Formula & Symmetry & Case & Functional & Result \\
\hline
GaN3ScY & P3m1 & - & PET-MAD-S 1.6 (machine-learned potential) & G_VRH 82.98 GPa; VRH Young's modulus 216.9 GPa; c11 346.4 GPa; c12 135.6 GPa; c13 87.06 GPa; c33 376.3 GPa \\
AsCu4Sb & P4mm & - & PET-OMAD-S (machine-learned potential) & volume 14.8 Å3/atom \\
CMoN3TaTi2 & P3m1 & - & HSE03 & highest spin moment of any atom 0.450 μ_B \\
CoBr2 & P-3m1 & spins alternating (0001) planes & rev-vdW-DF2 & volume 23.4 Å3/atom \\